{"formula": "monoclinic TaWB2", "sg": "No. 11", "case": "(210) face", "xc": "RPBE", "DFT (RPBE) adsorption energy for N* [eV]": -1.11}
{"formula": "tetragonal CuNi14CoTh16N32", "sg": "No. 79", "xc": "r2SCAN", "bulk modulus B_0 [GPa]": 186}
{"formula": "monoclinic Mo2ReIr", "sg": "No. 11", "case": "ISPIN = 1", "xc": "r2SCAN", "ρ [g/cm³]": 15.68, "cohesive energy E_c [eV/atom]": 6.47, "D(E_F) [per eV per atom]": 0.636}
{"formula": "Hf3Zr9O4", "sg": "R32", "case": "interstitial He", "xc": "r2SCAN", "remark": "in a cell of 16 atoms", "E_b of one added He atom [eV]": -2.41, "lattice volume expansion due to a single helium interstitial [Å^3]": 5.2}
{"formula": "tetragonal ordered HgSn0.5Si0.5As2", "sg": "No. 82", "xc": "r2SCAN+rVV10", "formation enthalpy [eV/atom]": -0.04}
{"formula": "tetragonal ordered In2Se1.5S1.5", "sg": "No. 119", "case": "point defect Ag(i)", "xc": "r2SCAN+rVV10", "lattice volume expansion due to a single silver interstitial [Å^3]": 3.5, "change in the cell's net magnetic moment due to a single silver interstitial [μB]": 0.00}
{"formula": "MgTiOsIr", "sg": "F-43m", "case": "(110) surface", "xc": "r2SCAN", "work function Φ [eV]": 4.45}
{"formula": "AuSb16F47", "sg": "P1", "case": "(1-10) surface", "xc": "r2SCAN+rVV10", "surface energy γ [J m⁻²]": 0.28}
{"formula": "trigonal ordered Ba0.5Ca0.5Mg2N2", "sg": "No. 164", "xc": "r2SCAN", "formation enthalpy [eV/atom]": -0.85}
{"formula": "NbFeSn", "sg": "F-43m", "xc": "r2SCAN", "bulk modulus B_0 [GPa]": 131}
{"formula": "ScHf2Ge4VSe12", "sg": "C2", "xc": "r2SCAN+rVV10", "max. atomic moment [μB]": 1.80, "magnetization [T]": 0.00, "absolute DOS spin polarization at E_F [%]": 0.00, "energy gain of the FM state over the most stable alternative spin configuration [meV per magnetic atom]": -39}
{"formula": "hexagonal LiCu3", "sg": "No. 194", "case": "(10-10) face", "xc": "r2SCAN", "surface energy γ [J m⁻²]": 1.30}